[DFT-PBE] ordered Ge0.5Si0.5O2 in P6_3, No. 173: harmonic average of the effective mass of holes over crystal directions = 2.104 m₀
[DFT-r2SCAN] ZnCd2F2Br4 in P4/mmm (remark: doubtful): harmonic average of the effective mass of holes over crystal directions = 1.228 m₀
[revPBE+D3(BJ)] Li4PCl in R-3m, No. 166, +2% (0001) biaxial strain, out-of-plane dimension fixed (remark: doubtful): harmonic average of the effective mass of holes over crystal directions = 0.537 m₀
[DFT-PBEsol] proustite (Ag3AsS3), uniaxially strained by -1.5% along [0001]: harmonic average of the effective mass of holes over crystal directions = 0.475 m₀, strain energy = 0.182 meV atom⁻¹, axial stress under uniaxial loading (tensile positive) = -0.179 GPa
[DFT-PBE] rutile SnO2: harmonic average of the effective mass of holes over crystal directions = 1.429 m₀
[DFT-PBE] NbCo3Li2O8 in P6_3mc, No. 186: harmonic average of the effective mass of holes over crystal directions = 3.810 m₀
[DFT-PBE] K2TaNbO6 in P4mm, +2% biaxial strain in the (001) plane (remark: doubtful): harmonic average of the effective mass of holes over crystal directions = 1.596 m₀
[vdW-DF2] Ga4TeSeS2 in P3m1 (remark: doubtful: the gap is so narrow that the bands may be inverted): harmonic average of the effective mass of holes over crystal directions = 0.247 m₀
[DFT-r2SCAN] Al3As2Sb in Cm, No. 8: harmonic average of the effective mass of holes over crystal directions = 0.253 m₀
[DFT-PBEsol] Al2NP in P-4m2: harmonic average of the effective mass of holes over crystal directions = 0.478 m₀
[DFT-PBE] ordered In0.75Al0.25N in Pm, No. 6 (remark: doubtful: the gap is so narrow that the bands may be inverted): harmonic average of the effective mass of holes over crystal directions = 0.138 m₀
[DFT-PBE] hexagonal LiO, uniaxially strained by -0.5% along [11-20] (remark: doubtful): harmonic average of the effective mass of holes over crystal directions = 2.680 m₀